Q: What does r²SCAN give for tetragonal Hf1 Mn1 Pt6 (P4/mmm) (remark: metallic, and in good metals electrons carry most of the heat)?
A: The bulk over shear modulus is 2.43, the longitudinal sound speed is 4.42 km/s, the transverse sound speed is 2.28 km/s, the mean sound speed is 2.55 km/s, the Debye temperature is 304 K and the minimum lattice thermal conductivity is 0.80 W/(m K).